r²SCAN+D3(BJ) predicts that PtPd2Te3Se3 [R3, #146] has a volume of 22.1 A^3/atom.
HISS gives a film with its surfaces parallel to the (0001) planes of TiZn3 (roughly 8 Å in thickness, outermost Zn sites occupied by Pt) a density of states within about 0.2 eV of the Fermi energy of 0.432 states/eV per atom.
HSE06 gives P substituting for N in Y5N [R-3m] (1 in 4) (remark: doubtful: it includes the strain energy of another functional's geometry) a substitution energy E_sub of 0.43 eV.
HSE06 predicts that In3Ga2As3Sb2 (100) [Imm2, #44] (4.3 Å thick) has a computed band gap Eg of 1.30 eV.
r²SCAN predicts that a neutral Be vacancy in SrBe2PAs [I4mm] (25-atom cell) has an average outward displacement of the defect's nearest neighbors of 0.034 Å and a largest displacement of a host atom of 0.121 Å.
HSE06 predicts that a neutral vacant nitrogen site (next to 5 Hf and 1 Nb) in Hf4NbN5 [I4/m, #87] (30-atom cell, μi = μi(pure element)) (remark: doubtful: it includes the strain energy of another functional's geometry) has a formation energy E_f of 3.21 eV.
MACE-MPA-0 (machine-learned potential) predicts that a neutral vacant calcium site (site 2 of 2) in ordered Ba0.25Ca0.75Se [P4/mmm, #123] (32-atom cell, μi = μi(pure element)) has a formation energy E_f of 4.27 eV.
PBEsol gives PdAu3Cu4Sn4 [I4mm, #107] an enthalpy of formation of -0.16 eV per atom.
HSE06 predicts that Pb substituting for Sn in BeCu2SnSe4 [I-4] (1 in 4) (remark: doubtful: it includes the strain energy of another functional's geometry) has a substitution energy E_sub of 0.83 eV.
rev-vdW-DF2 gives a substitutional chlorine impurity at the sulfur site (site 2 of 6) in ScAs3S6 [P2_1/m, #11] (sublattice concentration 1/24) (remark: doubtful: it includes the strain energy of another functional's geometry) a substitution energy E_sub of 0.18 eV.
r²SCAN gives La2AuGe (110) [Fm-3m, #225] (7.9 Å thick) a density of states within about 0.2 eV of the Fermi energy of 0.895 states/eV per atom.
HSE06 predicts that a neutral germanium-on-silicon antisite defect (site 4 of 7) in GeSi13 [P1, #1] (supercell size: 42 atoms, chemical potential limit: Ge-rich) (remark: doubtful: it includes the strain energy of another functional's geometry) has a formation energy E_f of 0.04 eV.
HSE06 gives a neutral nitrogen interstitial defect in HfCrAl4 [Pmma, #51] (24-atom simulation cell) a density of states within about 0.4 eV of the Fermi energy of 0.310 states/eV per atom, a spin polarization near the Fermi level of -30.70 %, a total magnetic moment per cell of 7.45 μ_B and a max. atomic spin moment ms of 2.497 μ_B.
PBEsol predicts that Cr substituting for Au in Au [Im-3m] (6.25% Cr) has a density of states within about 0.4 eV of the Fermi energy of 0.349 states/eV per atom, a spin polarization near the Fermi level of 26.89 %, a total magnetic moment per cell of 4.056 μ_B and a max. atomic spin moment ms of 3.636 μ_B.
HSE06 predicts that Ge5Si [P31m, #157] has a computed largest spacing between adjacent energy levels near the Fermi level of 0.601 eV and a computed energy of the lowest unoccupied state relative to the highest occupied state of 0.601 eV.
LDA gives Ni6Ge2Si (10-10) [P-62m, #189] (5.6 Å thick) a computed band gap Eg of 0.00 eV.
PBEsol predicts that a substitutional chromium impurity at the indium site in CuAu-ordered CuInS2 [P-4m2, #115] (sublattice concentration 1/8) has a substitution energy E_sub of 0.81 eV.
PBEsol gives a substitutional palladium impurity at the nickel site (next to 5 Co, 2 Fe and 5 Ni) in Fe2Co3Ni4 [C2/m, #12] (sublattice concentration 1/16) a density of states within about 0.4 eV of the Fermi energy of 1.085 states/eV per atom, a spin polarization near the Fermi level of -52.87 %, a total magnetic moment per cell of 49.82 μ_B and a max. atomic spin moment ms of 2.668 μ_B.
HSE06 predicts that Zr4Sb2AsP (11-20) [P-3m1, #164] (3.8 Å thick) has a WF of 4.60 eV.
r²SCAN gives HfZr2Ru3 (10-10) [P-3m1, #164] (7.9 Å thick) a γ_surf of 2.56 J/m^2.
LDA predicts that Sc2Te3 (0001) [R-3c, #167] (9.9 Å thick) has an electron affinity of 4.92 eV.
HSE06 predicts that Nb6Zr2VCr3 [Cmmm, #65] has a computed band gap Eg of 0.00 eV.
PBEsol gives Hf3Sc3Ru4Ni2 [I4/mmm, #139] a bulk modulus of 169 GPa.
LDA gives a substitutional gallium impurity at the germanium site (next to 4 Ni, 4 Pd and 1 Ti) in TiPdNi2Ge2 [P4mm, #99] (sublattice concentration 1/8) (remark: doubtful: it includes the strain energy of another functional's geometry) a substitution energy E_sub of 0.09 eV.